DFT results

formula	system	functional	remark	result
hydroxylated hexagonal La2O3(0001), with 10.0 OH per nm²	C atom (bonded to H and 2 C; one of 5 alike) of intact adsorbed aniline, coverage 0.83 per nm²	HSE06 ΔSCF on r²SCAN+rVV10 geometries	its lab check passed, but had no case like this; one of several forms of this termination; the surface is metastable, as it has a lower form; a bond of the surface opens; a little less sure, as it converged slowly	C 1s core-level binding energy (CLBE, from the surface's pre-adsorption vacuum level, aligned to one measured peak) 289.02 eV
hydroxylated α-Al2O3(0001), with 15.3 bridging OH per nm²	C atom (in C4H13AlN; bonded to 3 H and C) of the adsorbed product of the step O-H* + AlH3(NEtMe2) → O-AlH2(NEtMe2)* + H2, coverage 0.73 per nm²	HSE06 ΔSCF on r²SCAN+rVV10 geometries	its lab check passed, but had no case like this; the product may have lower forms	C 1s core-level binding energy (CLBE, from the surface's pre-adsorption vacuum level, aligned to one measured peak) 289.48 eV
bare AlN(10-10)	C atom (bonded to 2 H and 2 C; one of 2 alike) of intact adsorbed Ru(EtCp)2, coverage 0.59 per nm²	PBEsol ΔSCF on r²SCAN+rVV10 geometries	its lab check passed, but had no case like this; partly dissociated, with a bond stretched by over 18%	C 1s core-level binding energy (CLBE, from the surface's pre-adsorption vacuum level, aligned to one measured peak) 290.32 eV
pristine Au(111)	C atom (in C3H9Si; bonded to 3 H and Si; one of 3 alike) of the adsorbed product of the step SiMe3(NMe2) → SiMe3* + NMe2*, coverage 0.86 per nm²	PBEsol ΔSCF on r²SCAN+rVV10 geometries	its lab check passed, but had no case like this; the real surface's full reconstruction is left out; the product may have lower forms	E_B(C 1s) (E_F = 0, calibrated to one experimental line) 283.55 eV
(111) facet of In2O3 in the bixbyite structure, hydroxylated to 3.4 bridging OH per nm²	C atom (in C2H6Ga; bonded to 3 H and Ga; C-Ga 1.97 Å) of the adsorbed product of the step O-H* + GaMe3 → O-GaMe2* + CH4, coverage 0.56 per nm²	PBEsol ΔSCF on r²SCAN+rVV10 geometries	its lab check passed, but had no case like this; the product may have lower forms	C 1s core-level binding energy (CLBE, from the surface's pre-adsorption vacuum level, aligned to one measured peak) 288.32 eV
clean monoclinic HfO2(001) slab	C atom (in C5HF6O2; bonded to 3 F and C; C-F 1.34 to 1.35 Å, C-C 1.51 Å) of reacted hexafluoroacetylacetone (enol) (split into C5HF6O2 (on Hf and O) and H (on O)), coverage 0.95 per nm²	HSE06 ΔSCF on r²SCAN+rVV10 geometries	its lab check passed, but had no case like this; the surface is metastable, as it has a lower form; other products may be lower	C 1s core-level binding energy (CLBE, from the surface's pre-adsorption vacuum level, aligned to one measured peak) 297.23 eV
pristine Ru(0001)	C atom (in C14H18Ru; bonded to 2 C and Ru, and to Ru of the surface) of reacted Ru(EtCp)2 (rearranged), coverage 0.99 per nm²	RPBE ΔSCF on r²SCAN+rVV10 geometries	its lab check passed, but had no case like this; other products may be lower	E_B(C 1s) (E_F = 0, calibrated to one experimental line) 283.84 eV
clean InP(110) slab	C atom (bonded to 3 H and N; one of 2 alike) of intact adsorbed SiMe3(NMe2), coverage 0.68 per nm²	HSE06 ΔSCF on r²SCAN+rVV10 geometries	its lab check passed, but had no case like this	C 1s core-level binding energy (CLBE, from the surface's pre-adsorption vacuum level, aligned to one measured peak) 290.55 eV
pristine Cu(111)	C atom (bonded to 3 H and C; C-C 1.52 Å; one of 2 alike) of intact adsorbed Ti(OiPr)4, coverage 0.67 per nm²	PBEsol ΔSCF on r²SCAN+rVV10 geometries	its lab check passed, but had no case like this; the hole is probably overscreened in this small cell; a charge-transfer final state, so the main line may lie higher	E_B(C 1s) (E_F = 0, calibrated to one experimental line) 286.32 eV
bare TiSi2 (001) substrate (C54 phase)	C atom (in C5H5; bonded to H and 2 C, and to Ti of the surface; one of 5 alike) of reacted HfCp(NMe2)3 (split into C6H18HfN3 (on Si and Ti) and C5H5 (on Ti)), coverage 0.64 per nm²	r²SCAN ΔSCF on r²SCAN+rVV10 geometries	its lab check passed, but had no case like this; the thin slab distorts; the surface is metastable, as it has a lower form; other products may be lower	E_B(C 1s) (E_F = 0, calibrated to one experimental line) 284.48 eV
bare Cu2O(111)	C atom (in C3H9Si; bonded to 3 H and Si; one of 2 alike) of reacted SiMe3Cl (split into C3H9Si (on Cu and O) and Cl (on Cu)), coverage 0.81 per nm²	HSE06 ΔSCF on r²SCAN+rVV10 geometries	its lab check passed, but had no case like this; another termination may be more stable; the surface is metastable, as it has a lower form; includes a rearrangement of the slab; other products may be lower	C 1s core-level binding energy (CLBE, from the surface's pre-adsorption vacuum level, aligned to one measured peak) 289.18 eV
bare Mo(110)	C atom (bonded to 3 H and C; C-C 1.51 Å) of intact adsorbed Ru(EtCp)2, coverage 0.89 per nm²	RPBE ΔSCF on r²SCAN+rVV10 geometries	its lab check passed, but had no case like this; partly dissociated, with a bond stretched by over 18%	E_B(C 1s) (E_F = 0, calibrated to one experimental line) 284.81 eV
β-Si3N4(0001) termination carrying 6.0 OH + 6.0 NH per nm²	C atom (in C12H33HfN4; bonded to 3 H and N; C-N 1.48 Å) of reacted Hf(NEtMe)4 (turned into C12H33HfN4 (with H from the slab, on O)), coverage 0.67 per nm²	r²SCAN ΔSCF on r²SCAN+rVV10 geometries	its lab check passed, but had no case like this; the surface is metastable, as it has a lower form; other products may be lower	C 1s core-level binding energy (CLBE, from the surface's pre-adsorption vacuum level, aligned to one measured peak) 291.68 eV
GaN(10-10), with one F on each top Ga and one H on each top N	C atom (in C8H25HfN4; bonded to 3 H and N; one of 8 alike) of reacted Hf(NMe2)4 (turned into C8H25HfN4 (with H from the slab, on F)), coverage 1.01 per nm²	r²SCAN ΔSCF on r²SCAN+rVV10 geometries	its lab check passed, but had no case like this; other products may be lower	C 1s core-level binding energy (CLBE, from the surface's pre-adsorption vacuum level, aligned to one measured peak) 291.34 eV
bare TiN(100)	C atom (in C11H10Co2O5; bonded to 2 C and 2 Co) of the adsorbed product of the step CCTBA → CO* + C11H10Co2O5* (CCTBA dissociates at its Co-C bond), coverage 0.86 per nm²	PBEsol ΔSCF on r²SCAN+rVV10 geometries	its lab check passed, but had no case like this; the product may have lower forms; a charge-transfer final state, so the main line may lie higher	E_B(C 1s) (E_F = 0, calibrated to one experimental line) 284.50 eV
bare β-Ga2O3(010)	C atom (in C4H10Ga; bonded to 3 H and C; 3.0 Å above the adsorbate-free surface's top heavy atom) of reacted GaEt3 (split into C4H10Ga (on O) and C2H5 (on Ga)), coverage 0.73 per nm²	HSE06 ΔSCF on r²SCAN+rVV10 geometries	its lab check passed, but had no case like this; the surface is metastable, as it has a lower form; other products may be lower	C 1s core-level binding energy (CLBE, from the surface's pre-adsorption vacuum level, aligned to one measured peak) 290.75 eV
pristine Co(0001)	C atom (bonded to 2 H and 2 C) of intact adsorbed EtCOOH, coverage 1.19 per nm²	RPBE ΔSCF on r²SCAN+rVV10 geometries	its lab check passed, but had no case like this; the hole is probably overscreened in this small cell; a charge-transfer final state, so the main line may lie higher	E_B(C 1s) (E_F = 0, calibrated to one experimental line) 286.07 eV
clean hexagonal 4H-SiC(11-20)	C atom (in C2H5Zn; bonded to 3 H and C) of reacted ZnEt2 (split into C2H5Zn (on C and Si) and C2H5 (on Si)), coverage 0.93 per nm²	HSE06 ΔSCF on r²SCAN+rVV10 geometries	its lab check passed, but had no case like this; other products may be lower	C 1s core-level binding energy (CLBE, from the surface's pre-adsorption vacuum level, aligned to one measured peak) 290.25 eV; C 1s chemical shift referenced to the substrate's own C 1s line 2.35 eV
clean In0.5Ga0.5As(110) slab	C atom (bonded to 3 H and C) of intact adsorbed acetic acid, coverage 0.69 per nm²	PBEsol ΔSCF on r²SCAN+rVV10 geometries	its lab check passed, but had no case like this; the alloy is an ordered stand-in	C 1s core-level binding energy (CLBE, from the surface's pre-adsorption vacuum level, aligned to one measured peak) 290.63 eV
pristine Al(111)	C atom (in C5H7O2; bonded to H and 2 C) of the adsorbed product of the step Cu(acac)2 → Cu(acac)* + acac*, coverage 0.91 per nm²	PBEsol ΔSCF on r²SCAN+rVV10 geometries	its lab check passed, but had no case like this; the product may have lower forms	E_B(C 1s) (E_F = 0, calibrated to one experimental line) 284.37 eV
p(2×2) asymmetric-dimer reconstruction of clean Si(100)	C atom (in C2H6N; bonded to 3 H and N; one of 2 alike) of the adsorbed product of the step Ti(NMe2)4 → Ti(NMe2)3* + NMe2*, coverage 0.85 per nm²	HSE06 ΔSCF on r²SCAN+rVV10 geometries	its lab check passed, but had no case like this; the product may have lower forms	C 1s core-level binding energy (CLBE, from the surface's pre-adsorption vacuum level, aligned to one measured peak) 290.52 eV
pristine W(110)	C atom (in C5H13O2Si; bonded to 2 H, C and Si) of reacted Si(nPr)(OMe)3 (split into C5H13O2Si (on W) and CH3O (on W)), coverage 0.67 per nm²	r²SCAN ΔSCF on r²SCAN+rVV10 geometries	its lab check passed, but had no case like this; other products may be lower	E_B(C 1s) (E_F = 0, calibrated to one experimental line) 284.23 eV
pristine Ir(111)	C atom (bonded to 3 H and Al; C-Al 1.94 Å) of intact adsorbed AlHMe2, coverage 0.98 per nm²	PBEsol ΔSCF on r²SCAN+rVV10 geometries	its lab check passed, but had no case like this; at best metastable, as a reacted form is lower	E_B(C 1s) (E_F = 0, calibrated to one experimental line) 283.25 eV
(100)-oriented Si0.5Ge0.5 in the 2×1 dimer reconstruction with one chemisorbed H at every dimer atom	C atom (in C2H6In; bonded to 3 H and In; one of 2 alike) of the adsorbed product of the step Si-H* + InMe3 → Si-InMe2* + CH4, coverage 0.82 per nm²	r²SCAN ΔSCF on r²SCAN+rVV10 geometries	its lab check passed, but had no case like this; one random arrangement of the alloy; the product may have lower forms	C 1s core-level binding energy (CLBE, from the surface's pre-adsorption vacuum level, aligned to one measured peak) 288.13 eV
pristine Ta(110)	C atom (bonded to H and 2 C, and to Ta of the surface) of intact adsorbed pyridine, coverage 0.81 per nm²	PBEsol ΔSCF on r²SCAN+rVV10 geometries	its lab check passed, but had no case like this	E_B(C 1s) (E_F = 0, calibrated to one experimental line) 284.63 eV
hydroxylated wz-ZnO(0001) (5.6 μ-OH nm⁻²)	C atom (in C4H10Al; bonded to 3 H and C; 1.5 Å above the adsorbate-free surface's top heavy atom) of reacted AlEt3 (split into C4H10Al (on O) and C2H5 (on Zn)), coverage 0.92 per nm²	PBEsol ΔSCF on r²SCAN+rVV10 geometries	its lab check passed, but had no case like this; the slab has an unscreened polarization field; the slab's own field lowers the top's lines by roughly 0.2 eV against the substrate's; other products may be lower	C 1s core-level binding energy (CLBE, from the surface's pre-adsorption vacuum level, aligned to one measured peak) 288.12 eV
OSiMe3- and OH-terminated amorphous SiO2 (2.1 and 2.1 per nm², respectively)	C atom (in C3H6O; bonded to 3 H and C; one of 2 alike) of reacted acetone (turned into C4H9O (with CH3 from the slab, on Si)), coverage 0.69 per nm²	HSE06 ΔSCF on r²SCAN+rVV10 geometries	its lab check passed, but had no case like this; one small patch, and a learned potential made the glass; the surface is metastable, as it has a lower form; other products may be lower	C 1s core-level binding energy (CLBE, from the surface's pre-adsorption vacuum level, aligned to one measured peak) 289.43 eV
clean InAs(110) slab	C atom (in C6H14N; bonded to H, N and 2 C; one of 2 alike) of the adsorbed product of the step SiH3(NiPr2) → SiH3* + NiPr2*, coverage 0.64 per nm²	r²SCAN ΔSCF on r²SCAN+rVV10 geometries	its lab check passed, but had no case like this; the product may have lower forms	C 1s core-level binding energy (CLBE, from the surface's pre-adsorption vacuum level, aligned to one measured peak) 289.71 eV
dimerized Ge(100) (2×1) with a monolayer of H, one on each dimer atom	C atom (in C2H6Ga; bonded to 3 H and Ga; one of 2 alike) of reacted GaMe3 (split into C2H6Ga (on Ge) and CH3 (on Ge)), coverage 0.78 per nm²	r²SCAN ΔSCF on r²SCAN+rVV10 geometries	its lab check passed, but had no case like this; other products may be lower	C 1s core-level binding energy (CLBE, from the surface's pre-adsorption vacuum level, aligned to one measured peak) 288.60 eV
amorphous Ta2O5 with 4.7 OH groups/nm²	C atom (in C3H7AlO; bonded to 3 H and C; 1.6 Å above the adsorbate-free surface's top heavy atom) of the adsorbed product of the step O-H* + O-AlMe(OiPr)* → (O)2Al(OiPr)* + CH4 (earlier: AlMe2(OiPr) monomer binds at O-H and loses Me as CH4), coverage 0.79 per nm²	HSE06 ΔSCF on r²SCAN+rVV10 geometries	its lab check passed, but had no case like this; one small patch, and a learned potential made the glass; the surface is metastable, as it has a lower form; the product may have lower forms	C 1s core-level binding energy (CLBE, from the surface's pre-adsorption vacuum level, aligned to one measured peak) 289.78 eV
clean GaAs(110) slab	C atom (bonded to 3 C) of intact adsorbed Pt(MeCp)Me3, coverage 0.74 per nm²	r²SCAN ΔSCF on r²SCAN+rVV10 geometries	its lab check passed, but had no case like this; partly dissociated, with a bond stretched by over 18%	C 1s core-level binding energy (CLBE, from the surface's pre-adsorption vacuum level, aligned to one measured peak) 289.24 eV
clean RuAl(110) slab	C atom (bonded to H, C and 2 Co, and to Al of the surface) of intact adsorbed dicobalt hexacarbonyl tert-butylacetylene, coverage 1.00 per nm²	r²SCAN ΔSCF on r²SCAN+rVV10 geometries	its lab check passed, but had no case like this; partly dissociated, with a bond stretched by over 18%; at best metastable, as a reacted form is lower	E_B(C 1s) (E_F = 0, calibrated to one experimental line) 283.90 eV